{"compound": "triclinic diarsenic triselenide", "space_group": "P-1, triclinic", "method": "r2SCAN and r2SCAN+rVV10", "ε_inf": 7.61, "ionic part of the relative permittivity": 1.45, "index of refraction (n)": 2.76, "birefringence": 0.360, "reflectance in the transparent region below the gap": 0.219, "electronic polarizability αe [Å³ per formula unit]": 22.8, "measured": "As2Se3 (amorphous): refractive index 2.7775 (at 10000 nm, 298 K); As2Se3 (phase not stated): electronic permittivity 8.8 (along c, 300 K)"}
{"compound": "NaSmTiO4", "space_group": "P4/nmm", "method": "HSE06 hybrid DFT", "ε_inf": 3.89, "index of refraction (n)": 1.97, "birefringence": 0.062, "reflectance in the transparent region below the gap": 0.107, "electronic polarizability αe [Å³ per formula unit]": 10.4}
{"compound": "K3Pb2Cl8", "space_group": "P-1", "method": "r2SCAN+rVV10 and HSE06", "ε_inf": 2.65, "ionic part of the relative permittivity": 5.23, "index of refraction (n)": 1.63, "birefringence": 0.238, "reflectance in the transparent region below the gap": 0.057, "electronic polarizability αe [Å³ per formula unit]": 40.2}
{"compound": "half-Heusler TaRhSn", "method": "r2SCAN meta-GGA", "ε_inf": 18.3, "ionic part of the relative permittivity": 8.35, "index of refraction (n)": 4.28, "birefringence": 0.000, "reflectance in the transparent region below the gap": 0.386, "electronic polarizability αe [Å³ per formula unit]": 11.9}
{"compound": "monoclinic germanium monoarsenide", "space_group": "C2/m, monoclinic", "method": "r2SCAN and r2SCAN+rVV10", "ε_inf": 13.1, "ionic part of the relative permittivity": 0.82, "index of refraction (n)": 3.62, "birefringence": 0.228, "reflectance in the transparent region below the gap": 0.321, "electronic polarizability αe [Å³ per formula unit]": 9.02}
{"compound": "trigonal Mg4CdS5", "space_group": "P3m1, trigonal", "method": "HSE06 hybrid DFT", "ε_inf": 3.99, "index of refraction (n)": 2.00, "birefringence": 0.015, "reflectance in the transparent region below the gap": 0.111, "electronic polarizability αe [Å³ per formula unit]": 27.7}
{"compound": "cubic Ba8SrB6N12", "space_group": "Pm-3m, cubic", "method": "r2SCAN meta-GGA", "remark": "has imaginary modes", "ε_inf": 4.12, "ionic part of the relative permittivity": 13.0, "index of refraction (n)": 2.03, "birefringence": 0.000, "reflectance in the transparent region below the gap": 0.116, "electronic polarizability αe [Å³ per formula unit]": 61.7}
{"compound": "triclinic Y2CuGe4O12", "space_group": "P-1, triclinic", "method": "r2SCAN and HSE06", "ε_inf": 3.22, "ionic part of the relative permittivity": 5.04, "index of refraction (n)": 1.79, "birefringence": 0.071, "reflectance in the transparent region below the gap": 0.081, "electronic polarizability αe [Å³ per formula unit]": 25.5}
{"compound": "magnetoplumbite-type lead hexaaluminate", "method": "HSE06 hybrid DFT", "ε_inf": 3.36, "index of refraction (n)": 1.83, "birefringence": 0.022, "reflectance in the transparent region below the gap": 0.086, "electronic polarizability αe [Å³ per formula unit]": 31.1}
{"compound": "rhombohedral RbNdS2", "space_group": "R-3m, rhombohedral", "method": "r2SCAN and r2SCAN+rVV10", "ε_inf": 4.54, "ionic part of the relative permittivity": 7.36, "index of refraction (n)": 2.13, "birefringence": 0.253, "reflectance in the transparent region below the gap": 0.131, "electronic polarizability αe [Å³ per formula unit]": 15.0}
{"compound": "trigonal Sr3Al3Ge2SbO14", "space_group": "P321, trigonal", "method": "HSE06 hybrid DFT", "ε_inf": 2.97, "index of refraction (n)": 1.72, "birefringence": 0.013, "reflectance in the transparent region below the gap": 0.070, "electronic polarizability αe [Å³ per formula unit]": 28.6}
{"compound": "monoclinic YScO2Te", "space_group": "P21/m, monoclinic", "method": "r2SCAN meta-GGA", "ε_inf": 6.24, "ionic part of the relative permittivity": 11.0, "index of refraction (n)": 2.50, "birefringence": 0.237, "reflectance in the transparent region below the gap": 0.183, "electronic polarizability αe [Å³ per formula unit]": 14.2}
{"compound": "TcH3C2O2Cl2", "space_group": "P-1", "method": "r2SCAN+rVV10 and HSE06", "ε_inf": 3.45, "ionic part of the relative permittivity": 1.16, "index of refraction (n)": 1.86, "birefringence": 0.256, "reflectance in the transparent region below the gap": 0.090, "electronic polarizability αe [Å³ per formula unit]": 14.4}
{"compound": "kyanite (Al2SiO5)", "method": "r2SCAN meta-GGA", "ε_inf": 2.92, "ionic part of the relative permittivity": 5.15, "index of refraction (n)": 1.71, "birefringence": 0.014, "reflectance in the transparent region below the gap": 0.069, "electronic polarizability αe [Å³ per formula unit]": 6.85, "measured": "refractive index 1.72 (kyanite, natural mineral), size of the birefringence 0.016 (kyanite, single crystal, at 589 nm)"}
{"compound": "tetragonal CaAgTeF", "space_group": "P4/nmm, tetragonal", "method": "HSE06 hybrid DFT", "ε_inf": 5.85, "index of refraction (n)": 2.42, "birefringence": 0.264, "reflectance in the transparent region below the gap": 0.172, "electronic polarizability αe [Å³ per formula unit]": 12.3}
{"compound": "rhombohedral cadmium dibromide", "space_group": "R-3m, rhombohedral", "method": "r2SCAN and r2SCAN+rVV10", "ε_inf": 3.85, "ionic part of the relative permittivity": 3.62, "index of refraction (n)": 1.96, "birefringence": 0.156, "reflectance in the transparent region below the gap": 0.106, "electronic polarizability αe [Å³ per formula unit]": 10.0}